Simulation summary

CHN5O3 (space group Cc) (-2.4% uniaxial strain along [001], other dimensions held) was studied in r2SCAN+rVV10 (remark: doubtful), where its m<sub>e</sub>* equals 7.22 m_e.
Within DFT-LDA, monoclinic Cd<sub>2</sub>CaCs<sub>2</sub>S<sub>4</sub> (space group No. 12) is found to have a m<sub>e</sub>* of 0.27 m_e.